PBEsol ΔSCF on r2SCAN+rVV10 geometries predicts that a surface Ge atom (bonded to 3 Si, and to B of the adsorbate; 0.4 Å below the adsorbate-free surface's top heavy atom) beside reacted BCl3 (split into BCl2 (on Ge) and Cl (on Si)) on bare Si0.5Ge0.5(100), with buckled dimers (p(2×2)) (coverage 0.82 per nm²) (remark: its lab check passed, but had no case like this; one random arrangement of the alloy; a 3p hole stands in for the 3d one; other products may be lower) has a Ge 3d5/2 binding energy (referenced to the vacuum level of the adsorbate-free surface, calibrated to one measured line) of 34.00 eV and a ΔBE(Ge 3d5/2) vs. the substrate peak of 0.08 eV.
r2SCAN ΔSCF on r2SCAN+rVV10 geometries gives a surface Ge atom (bonded to 3 Ge, and to C of the adsorbate; 0.5 Å below the adsorbate-free surface's top heavy atom) beside intact adsorbed acetone on bare Ge(100), with buckled dimers (p(2×2)) (coverage 0.78 per nm²) (remark: a 3p hole stands in for the 3d one) a Ge 3d5/2 binding energy (referenced to the vacuum level of the adsorbate-free surface, calibrated to one measured line) of 33.60 eV, a ΔBE(Ge 3d5/2) vs. the substrate peak of -0.20 eV, a Ge 3d5/2 initial-state shift vs. the substrate line of -0.23 eV and a final-state (screening) contribution to the Ge 3d5/2 binding energy shift from the substrate line of 0.03 eV.